formula, space group, theory, density of states within about 0.4 eV of the Fermi level [states/eV per atom]
SnHgCu2Se2Te2, P1, SOGGA, 0.164
Y8CoAg2, C2/m, optPBE-vdW, 1.021